Calculated properties

r2SCAN+rVV10 predicts that Au(001) bonded to rock salt-structured LiF(001) (remark: this method failed a lab check: a work of adhesion's change between two substrates) has a W<sub>sep</sub> of 0.410 J/m², an interfacial work of adhesion (bounded above by 2γ of the metal) of 0.412 J/m² and a contact angle θ of 135 degrees.